{"formula": "La2RuSn4", "sg": "Amm2", "xc": "r2SCAN", "computed electronic band gap [eV]": 0.0}
{"formula": "C₂₀H₂₆CdN₄O₁₂S₂", "sg": "P1̄", "xc": "HSE06", "computed electronic band gap [eV]": 3.7}
{"formula": "Rb₃Ce₂SnS₆", "sg": "C2/m", "xc": "r²SCAN+rVV10", "computed electronic band gap [eV]": 0.0}
{"formula": "Na2Co(SO4)2·4H2O", "sg": "P21/c", "xc": "HSE06", "computed electronic band gap [eV]": 5.1}
{"formula": "Au₂GaBi₂", "sg": "C2/m", "xc": "r2SCAN", "computed electronic band gap [eV]": 0.0}
{"formula": "HgCdSe₂", "sg": "Cm", "xc": "HSE06", "computed electronic band gap [eV]": 0.6}
{"formula": "FrCm(SeO4)2", "sg": "P-3", "xc": "HSE06", "computed electronic band gap [eV]": 5.5}
{"formula": "Cs₂PaI₅Br", "sg": "I4mm", "xc": "HSE06", "computed electronic band gap [eV]": 3.2}
{"formula": "Cs₂CeF₆", "sg": "P3̄m1", "xc": "HSE06", "computed electronic band gap [eV]": 5.5}
{"formula": "HfZrCoAs", "sg": "P2₁/m", "xc": "r2SCAN", "computed electronic band gap [eV]": 0.0}
{"formula": "Cr2PaIO8", "sg": "Cmmm", "xc": "r2SCAN", "computed electronic band gap [eV]": 1.6}
{"formula": "La₂YAg₂Al₇", "sg": "R3̄m", "xc": "r2SCAN", "computed electronic band gap [eV]": 0.0}
{"formula": "CsPaPo₃", "sg": "Pm3̄m", "xc": "r²SCAN+rVV10", "computed electronic band gap [eV]": 0.4}
{"formula": "Rh₅Ga₄Sn", "sg": "P4/mmm", "xc": "r2SCAN", "computed electronic band gap [eV]": 0.0}
{"formula": "Rb₃SmTm₂S₆", "sg": "C2/m", "xc": "HSE06", "remark": "4f levels left out", "computed electronic band gap [eV]": 3.2}
{"formula": "zincblende cobalt(II) oxide", "xc": "GW (G0W0@r²SCAN)", "computed electronic band gap [eV]": 1.1}